Computed values

## Zr4Zn6AlSn5 in Fmmm, #69
r2SCAN meta-GGA results
density of states within about 0.4 eV of the Fermi level: 0.408 states/eV per atom

## Sr2Pd3CuSb4 in P-4m2
r2SCAN meta-GGA results
density of states within about 0.4 eV of the Fermi level: 0.379 states/eV per atom

## MgY3Rh8 in Cm, neutral Rh vacancy (site 1 of 4), 36-atom cell
r2SCAN meta-GGA results
density of states within about 0.4 eV of the Fermi level: 0.733 states/eV per atom

## Yb2Ni12P7 in P-6, #174
DFT (PBEsol) results
remark: doubtful: the average over energy may be far from the value at the Fermi level itself, and can even change the other way
density of states within about 0.4 eV of the Fermi level: 1.153 states/eV per atom

## Hf2PtS2Te3Se in Cm
rev-vdW-DF2 results
density of states within about 0.4 eV of the Fermi level: 0.353 states/eV per atom

## Pd3Cu7 in P-1, #2
HSE06 hybrid DFT results
density of states within about 0.4 eV of the Fermi level: 0.221 states/eV per atom

## Hf4AlC2Se in P-6m2, #187, neutral Se vacancy, 32 atoms per supercell
r2SCAN meta-GGA results
density of states within about 0.4 eV of the Fermi level: 0.268 states/eV per atom

## Li3LaAg2Au2 in C2/m, #12
optPBE-vdW results
density of states within about 0.4 eV of the Fermi level: 0.409 states/eV per atom

## Ca2HfTaN4 in P2/m, #10, neutral Hf vacancy, 32 atoms per supercell
DFT (PBEsol) results
density of states within about 0.4 eV of the Fermi level: 0.038 states/eV per atom

## Ta3RuSe8 in Cm, #8, neutral Ta interstitial, 24 atoms per supercell
optB88-vdW results
density of states within about 0.4 eV of the Fermi level: 0.429 states/eV per atom

## Ca4HfNb3N8 in R-3m, #166, neutral N vacancy (next to 3 Ca and 3 Nb), 32 atoms per supercell
optB88-vdW results
density of states within about 0.4 eV of the Fermi level: 0.325 states/eV per atom

## BaAgAl3 in I4mm
r2SCAN+SOC results
density of states within about 0.4 eV of the Fermi level: 0.424 states/eV per atom

## TaW5Mo in Fmm2, #42, vanadium replacing W (site 1 of 5), V doping level: 20%
r2SCAN+SOC results
density of states within about 0.4 eV of the Fermi level: 0.538 states/eV per atom

## Pt4Cu3 in R3, #146, neutral Pt-on-Cu antisite, 28 atoms per supercell
r2SCAN meta-GGA results
density of states within about 0.4 eV of the Fermi level: 0.799 states/eV per atom

## silver(III) fluoride in Im-3, #204, neutral interstitial O atom, 32 atoms per supercell
HSE06 hybrid DFT results
density of states within about 0.4 eV of the Fermi level: 0.181 states/eV per atom

## ordered Mg0.5Zn0.5Ag in Fm-3m, #225
r2SCAN meta-GGA results
density of states within about 0.4 eV of the Fermi level: 0.264 states/eV per atom